Simulation summary

* adsorbate-free Pt(111) surface, ordered monolayer of the phosphonic acid C8H19O3P (R-PO(OH)2 → RPO3H* + ½ H2, R = octyl), 4.28 molecules per nm², 2 per cell: r2SCAN+rVV10 on rev-vdW-DF2 geometries (remark: not checked against measurements; includes a rearrangement of the surface) reaction energy per molecule (from the uncoated surface and the gas, negative if favourable) -1.64 eV
* CoSi$_{2}$ in Fm$\bar{3}$m, random distribution of Sb on the Si sublattice, 12.1 per 100 lattice sites, or 18% of the Si sites, atoms at rest, averaged over directions: r2SCAN + Kubo-Greenwood on PBEsol geometries residual resistivity 16.7 μΩ cm, residual resistivity per defect concentration 1.4 μΩ cm per % of sites
* product complex of the gas-phase ligand exchange SiH(N(CH3)2)3 + Al(CH3)3 → SiH(CH3)(N(CH3)2)2 + Al(N(CH3)2)(CH3)2, singlet: ωB97X-D3(BJ) entropy at 298 K and 1 bar relative to the separated reactants -211.2 J/(mol K), N-Al distance (additional bond between the two reactants) 2.07 Å, N-Al Mayer bond order (additional bond between the two reactants) 0.44, total Hirshfeld charge on the first reactant's atoms 0.11 e
* zircon-type HfSiO$_{4}$, vacant Si site, charge +2, spin 2, about Cs symmetry, nucleus: O with 1 Si at 1.63 Å and 2 Hf at 2.13 to 2.32 Å, 2.2 Å from the atom with the most spin: r2SCAN on HSE06 geometries (remark: a lower, rearranged state exists; the state is in doubt; in a test radical the isotropic part was over 25% off the all-electron value) isotropic ¹⁷O hyperfine coupling a -21.6 MHz, axial ¹⁷O hyperfine coupling b (A∥ = a + 2b) -4.81 MHz
* baddeleyite (ZrO$_{2}$), C-C pair (C$_{O}$–C$_{O}$), charge -1, spin 1/2, on the O site with 4 Zr at a mean 2.21 Å and the O site with 3 Zr at a mean 2.09 Å, about C1 symmetry, nucleus: Zr with 6 O at 2.03 to 2.51 Å and 1 C at 2.26 Å, 2.26 Å from the atom with the most spin: DD-PBE0 on HSE06 geometries (remark: not checked against measurements; this charge is never the stable one) quadrupole coupling eQVzz/h of ⁹¹Zr 38.4 MHz
* gas-phase ligand exchange Rh(acac)(cod) + AlI3 → Rh(cod)I + Al(acac)I2, acac: acetylacetonate, cod: 1,5-cyclooctadiene: transition-state theory with Eckart tunneling on r2SCAN-D4//ωB97X-D3(BJ) (remark: not checked against measurements; a far lower saddle may exist; overstated, as the saddle lies below the reactants; another path may be far faster) log10 of the rate constant in cm³ molecule⁻¹ s⁻¹ (100 °C, high-pressure limit) -12.7, log10 of the rate constant in cm³ molecule⁻¹ s⁻¹ (200 °C, high-pressure limit) -13.5, log10 of the rate constant in cm³ molecule⁻¹ s⁻¹ (300 °C, high-pressure limit) -14.0, log10 of the rate constant in cm³ molecule⁻¹ s⁻¹ (400 °C, high-pressure limit) -14.4
* the gas-phase protolysis Ta(CH3)3(NH2)Cl + NH3 → Ta(CH3)3(NH2)2 + HCl: transition-state theory with Eckart tunneling on ωB97M-V//ωB97X-D3(BJ) (remark: this method missed its lab check on rates; a lower saddle may exist) log10 of the rate constant in cm³ molecule⁻¹ s⁻¹ (100 °C, high-pressure limit) -23.4, log10 of the rate constant in cm³ molecule⁻¹ s⁻¹ (200 °C, high-pressure limit) -21.3, log10 of the rate constant in cm³ molecule⁻¹ s⁻¹ (300 °C, high-pressure limit) -19.9, log10 of the rate constant in cm³ molecule⁻¹ s⁻¹ (400 °C, high-pressure limit) -18.9
* (10$\bar{1}$0) LaCl$_{3}$, reaction La* + 3 Cl* + 2 Hacnac(g) → La vacancy + LaCl(acnac)2(g) + 2 HCl(g) (acnac = 4-iminopent-2-en-2-olate) at a top La atom (originally bonded to 8 Cl), 1.96 nm² cell: HSE06-D3(BJ)//r2SCAN+rVV10 (remark: r2SCAN+rVV10 missed its lab check on which materials etch) overall reaction energy per atom removed 5.01 eV
* the aqueous cleavage of the Si-O bond of Si(CH2SiH3)(OH)2-OSiH3 (a cluster model of a low-k film or a silane's monolayer) by water (helped by H3PO4), 3 further explicit waters, etchant at 1 mol/L, an alternative to the lowest path found, associative path: ωB97M-V/SMD//B3LYP-D4 (remark: this method missed its lab check) Gibbs energy barrier at 25 °C (largest rise from the reactants or any minimum reached first) 99.9 kJ/mol
* metastable Al-terminated θ-CuAl$_{2}$(001)/N-terminated WC-type TaN(0001) coincidence interface with Si substituting for Al, one solute atom per 1.08 nm², matched at 3:15 surface cells, rotated by 15°, TaN strained by 0.1% and -3.7%: RPBE (remark: not checked against measurements; an idealized interface, with no sites tried inside the TaN; the clean interface may be only metastable; a lower structure may exist) segregation energy from a substitutional site in bulk CuAl2 (negative if bound) (most stable site) -0.31 eV
* reaction TiCpCl* → TiCl* + (Cp)* on Si/Ti-terminated C54-TiSi2(131) (axes a < b < c): rev-vdW-DF2 (remark: this method missed its lab check; the saddle has no imaginary mode on a rigid slab; the surface itself rearranges; DFT didn't follow the whole path) activation barrier from the adsorbed reactant 1.36 eV
* TiN/Al$_{0.67}$Sc$_{0.33}$N/TiN stack in short circuit ((0001)-oriented wurtzite film, Ti-terminated (111) electrodes), 8 cation planes thick, ordered alloy with zigzag chains of the rarer cation, rock-salt TiN strained to fit the film, single domain, with In in place of all the outermost cations at its top interface, polarized toward the top interface: r2SCAN+rVV10 (remark: the same calculation in HSE06 missed its lab check; the electrode is strained by up to 5.6%; an interface reacted) electron barrier (interface that the polarization points away from) 0.49 eV, electron barrier (interface that the polarization points toward) 1.16 eV, hole barrier (interface that the polarization points away from) 2.73 eV, hole barrier (interface that the polarization points toward) 2.06 eV
* monoclinic HfO$_{2}$, O-W pair (O$_{i}$–W$_{Hf}$), charge -1, spin 1/2, about C1 symmetry, nucleus: Hf with 7 O at 2.03 to 2.32 Å, 3.4 Å from the atom with the most spin, mean of 2 alike: r2SCAN on HSE06 geometries (remark: hardly checked against measurements for such a metal; the isotropic part lacks core polarization) isotropic ¹⁷⁷Hf hyperfine coupling a 10.5 MHz, axial ¹⁷⁷Hf hyperfine coupling b (A∥ = a + 2b) 0.47 MHz
* amorphous Ga-Zn-O with Ga:Zn = 1:2, O atom (bonded to 1 Ga and 3 Zn; 2.87 Å from the defect) at an O vacancy holding two H (charge 0; as two H on metals; the missing O was bonded to 1 Ga and 3 Zn; nearest metals Ga at 1.8 Å, Zn at 2.1 Å, Zn at 2.2 Å, Zn at 3.1 Å and Zn at 3.2 Å): LAK on r2SCAN geometries (remark: such values missed their lab check; a learned potential made the glass; includes a lasting rearrangement of the glass) quadrupole coupling C_Q of ¹⁷O -2.87 MHz
* amorphous 2:1:3 indium-gallium-zinc oxide, O atom (bonded to 3 In and 1 Zn; 3.49 Å from the defect) at interstitial H (charge +1; as a hydroxyl; nearest metals Ga at 2.2 Å, Zn at 2.4 Å, Zn at 2.6 Å, Ga at 2.9 Å and In at 2.9 Å): LAK on r2SCAN geometries (remark: such values missed their lab check; a learned potential made the glass) quadrupole coupling C_Q of ¹⁷O 3.48 MHz
* GaN(10-10), with one F on each top Ga and one H on each top N, surface Ga atom (bonded to 3 N, and to O of the adsorbate; 1.6 Å below the adsorbate-free surface's top heavy atom) beside reacted MoO2Cl2 (turned into Cl2FMoO2 (with F from the slab, on F and Ga)), coverage 1.01 per nm²: PBEsol ΔSCF on r2SCAN+rVV10 geometries (remark: its lab check passed, but had no case like this; other products may be lower) core-level Ga 2p3/2 binding-energy shift (relative to the substrate's own line) 0.17 eV
* exchange reaction Ga(C$_{2}$H$_{5}$)(CH$_{3}$)$_{2}$(g) + Zn(C$_{2}$H$_{5}$)$_{2}$(g) → Ga(C$_{2}$H$_{5}$)$_{2}$(CH$_{3}$)(g) + Zn(C$_{2}$H$_{5}$)(CH$_{3}$)(g): r2SCAN-D4 on a saddle from the learned potential OrbMol-v2 (remark: not checked against measurements; DFT didn't confirm this saddle) transition-state electronic energy relative to the separated reactants (singlet path) -39.4 kJ/mol
* bare (100) face of TiN, Cl atom (bonded to Ti of the surface; one of 2 alike) of the adsorbed product of the step TiCl3* → TiCl2* + Cl* (earlier: TiCl4 dissociates at its bond to Cl), coverage 0.86 per nm²: r2SCAN ΔSCF on r2SCAN+rVV10 geometries (remark: its lab check passed, but had no case like this; the product may have lower forms) core-level Cl 2p3/2 binding energy (from the Fermi level, calibrated to one measured line) 197.94 eV
* amorphous 4:1:1 indium-gallium-zinc oxide, O atom (bonded to 3 In and 1 Zn; 2.85 Å from the defect) at an O vacancy holding one H (charge -1; as H on metal; the missing O was bonded to 4 In; nearest metals In at 1.9 Å, In at 1.9 Å, In at 2.2 Å, In at 2.7 Å and In at 3.9 Å): r2SCAN meta-GGA (remark: not checked against measurements; a learned potential made the glass; it may ionize in a larger cell; metals trap two of the electrons, and in HSE06 such forms are almost never as stable as charge +1; without the cell's charged background, about 0.2 eV higher per unit of positive charge; with the core hole its sign may differ) initial-state O 1s binding-energy shift (relative to its element's mean in the defect-free film) -0.12 eV, initial-state O 1s binding-energy shift (relative to the same atom without the defect) 0.09 eV
* amorphous In-Zn-O with In:Zn = 1:1, O atom (bonded to 2 In and 2 Zn; 3.52 Å from the defect) at interstitial H (charge -1; as H on metal; nearest metals Zn at 1.7 Å, In at 1.9 Å, Zn at 2.9 Å, Zn at 3.3 Å and Zn at 3.4 Å): HSE06 on r2SCAN geometries (remark: such values missed their lab check; a learned potential made the glass; usually not the lowest form at this charge; includes a lasting rearrangement of the glass) quadrupole coupling C_Q of ¹⁷O -3.76 MHz
* tetragonal SrTiO$_{3}$, Mg-for-Ti substitution, net spin 0 μB at charge 0 and 1 μB at charge -1, in a metastable form at charge -1: HSE06 hybrid DFT (remark: one charge is never the lowest (negative U); depends on the cell's size; may include a distortion of the host itself; from an extrapolated curve; such values missed their lab check) relaxation energy (charge 0, from the geometry of charge -1) 4.03 eV, relaxation energy (charge -1, from the geometry of charge 0) 4.23 eV
* polar orthorhombic (Pca21) Hf0.5Zr0.5O2 with La on 12.5% of the cation sites and F on 6.25% of the anion sites, stress-free, one quasi-random Hf14Zr14La4O60F4 cell: DFT-LDA (remark: not checked against measurements) mean optical permittivity 5.11
* GeSe$_{2}$ with an amorphous structure, reaction Ge-Se + HCl → Ge-Cl + H-Se of one molecule with one Ge-Se bond, at one 2.36 Å bond picked as typical, with the attacked Ge bonded to 4 Se, and the leaving Se to 2 Ge at an angle of 102° to the bond: r2SCAN on r2SCAN+rVV10 geometries (remark: the same calculation in r2SCAN+rVV10 missed its lab check on reaction energies; a learned potential made the glass) reaction energy (from the free gas and the empty glass, negative if favourable) 0.68 eV
* a single W adatom on W(110) with Ir in a quarter of its top layer: transition-state theory on PBEsol with r2SCAN+rVV10's prefactor (remark: not checked against measurements; the added element's arrangement is assumed; the prefactor is assumed, and may be tenfold off) rate per path of exchange with a surface atom (25 °C) 9e-20 s⁻¹, rate per path of exchange with a surface atom (100 °C) 1.9e-13 s⁻¹, rate per path of exchange with a surface atom (250 °C) 3.1e-06 s⁻¹, rate per path of exchange with a surface atom (400 °C) 0.031 s⁻¹